Simulation summary

formula	symmetry	system	method	result
Bi₂O₂Te (bismuth oxytelluride)	I4/mmm, no. 139	(101) slab, film thickness 11.4 Å	r²SCAN	electron affinity χ 3.3 eV
C1 Hf1 N1 W1	P3m1, no. 156	neutral nitrogen vacancy (V_N), 36-atom cell, chemical potentials of the pure elements	GGA-PBE	formation enthalpy 3.4 eV